Calculated properties

## Ag2GaAlS4 (space group I-4, no. 82), Co incorporated on the Ga sublattice, 1 out of 5
PBE results
remark: doubtful: the moment doesn't fit the electron count, so bands are partly filled on this k-mesh
total spin magnetic moment of the cell: 3.641 μ_B
largest atomic spin magnetic moment: 2.229 μ_B

## BaTiO3 (space group Amm2), Cl substituting for O (next to 2 Ti), 5.56% Cl
PBE results
total spin magnetic moment of the cell: 1 μ_B
largest atomic spin magnetic moment: 0.239 μ_B

## antifluorite dimagnesium germanide (space group Fm-3m, no. 225), Al incorporated on the Ge sublattice, 1 out of 8
RPBE results
remark: doubtful
total spin magnetic moment of the cell: 0.401 μ_B
largest atomic spin magnetic moment: 0.030 μ_B

## Sc4InN5 (space group R-3m, no. 166), neutral F interstitial defect, calculated in a cell of 30 atoms
PBE results
remark: doubtful
total spin magnetic moment of the cell: 0.321 μ_B
largest atomic spin magnetic moment: 0.072 μ_B

## alpha-trigermanium tetranitride, neutral N vacancy (site 4 of 4), calculated in a cell of 28 atoms
LDA results
remark: doubtful: the moment doesn't fit the electron count, so bands are partly filled on this k-mesh
total spin magnetic moment of the cell: 0.556 μ_B
largest atomic spin magnetic moment: 0.113 μ_B

## Sn2SSe3 (space group P-3m1, no. 164), Cl incorporated on the Se sublattice (site 3 of 3), 5.56% Cl-doped
HSE06+D3(BJ) results
remark: doubtful
total spin magnetic moment of the cell: 0.500 μ_B
largest atomic spin magnetic moment: 0.048 μ_B

## Hf3Zr3N4O6 (space group Cm, no. 8), neutral Zr vacancy (site 3 of 3), calculated in a cell of 32 atoms
r2SCAN results
total spin magnetic moment of the cell: 4 μ_B
largest atomic spin magnetic moment: 1.090 μ_B

## MnZnS2 (space group Cm, no. 8), neutral Zn-on-Mn antisite defect, calculated in a cell of 32 atoms
PBE results
total spin magnetic moment of the cell: 5 μ_B
largest atomic spin magnetic moment: 3.948 μ_B

## dipotassium disulfide (space group P-62m, no. 189), Br incorporated on the S sublattice (site 2 of 2), 5.56% Br-doped
r2SCAN results
remark: doubtful: the run may have ended in a false, metastable or unconverged electronic or spin state
total spin magnetic moment of the cell: 0.001 μ_B
largest atomic spin magnetic moment: 0.000 μ_B

## zinc-blende AlP (space group F-43m), neutral P vacancy, 54-atom cell
PBE+D3(BJ) results
remark: doubtful
total spin magnetic moment of the cell: 0.934 μ_B

## Li5CuCl6 (space group P3m1), neutral Cl vacancy (site 4 of 6), 36-atom cell
PBE results
total spin magnetic moment of the cell: 1 μ_B
largest atomic spin magnetic moment: 0.104 μ_B

## Al3B5N8 (space group Cm, no. 8), neutral B vacancy (site 4 of 5), calculated in a cell of 32 atoms
PBEsol results
total spin magnetic moment of the cell: 1.063 μ_B
largest atomic spin magnetic moment: 0.233 μ_B

## ScGe2NbO8 (space group I-4, no. 82), Sb incorporated on the Ge sublattice (site 1 of 2), 1 out of 4
r²SCANh results
remark: doubtful
total spin magnetic moment of the cell: 0.250 μ_B
largest atomic spin magnetic moment: 0.036 μ_B

## CuAlCr4S8 (space group I-4m2, no. 119), neutral Cu-on-S antisite defect (next to 1 Al and 3 Cr), calculated in a cell of 28 atoms
PBEsol results
remark: doubtful: the moment doesn't fit the electron count, so bands are partly filled on this k-mesh
total spin magnetic moment of the cell: 23.44 μ_B
largest atomic spin magnetic moment: 2.890 μ_B

## dipotassium sodium aluminum hexafluoride (space group Fm-3m, no. 225), neutral K vacancy, calculated in a cell of 40 atoms
PBE+D3 results
total spin magnetic moment of the cell: 0.939 μ_B
largest atomic spin magnetic moment: 0.030 μ_B

## GeSiO4 (space group P21, no. 4), Ga incorporated on the Si sublattice, 1 out of 4
PBE results
total spin magnetic moment of the cell: 1 μ_B
largest atomic spin magnetic moment: 0.176 μ_B